DFT results

## LaCs2IO6 in #225, gap: HSE06, wavelength: 589, thickness: 500
r²SCAN+rVV10 with independent particles and HSE06's gap, at 589 nm results
refractive index n at 589 nm (below the direct band gap): 1.97
birefringence at 589 nm (if below the direct band gap): 0.000

## β-manganese pyrovanadate, gap: HSE06, wavelength: 589, thickness: 500
r²SCAN+U with independent particles and HSE06's gap, at 589 nm results
refractive index n at 589 nm (below the direct band gap): 2.76
birefringence at 589 nm (if below the direct band gap): 0.430

## MnAgF3 in #63, gap: HSE06, wavelength: 589, thickness: 500
r²SCAN+U with independent particles and HSE06's gap, at 589 nm results
refractive index n at 589 nm (below the direct band gap): 1.69
birefringence at 589 nm (if below the direct band gap): 0.042

## In2Ag2GeS6 in #9, gap: G0W0, wavelength: 589, thickness: 500
r²SCAN+rVV10 with independent particles and G0W0's gap, at 589 nm results
refractive index n at 589 nm (below the direct band gap): 2.58
birefringence at 589 nm (if below the direct band gap): 0.049

## TiSbI3Cl4 in P63mc, gap: HSE06, wavelength: 589, thickness: 500
r²SCAN+D4 with independent particles and HSE06's gap, at 589 nm results
refractive index n at 589 nm (below the direct band gap): 2.38
birefringence at 589 nm (if below the direct band gap): 0.199